crystal; system; method; remark; bond length of the newly formed C–Al bond in the product state [angstrom]
amorphous Al2O3 with 7.2 F per nm²; ligand transfer F* + Al(C2H5)3 → C2H5* + AlF(C2H5)2, which hands C2H5 to a top Al atom (originally bonded to 2 O and 2 F), 1.11 nm² cell; r2SCAN+rVV10; "one patch of a glass that a learned potential made; the surface is metastable, as it has a lower form"; 1.94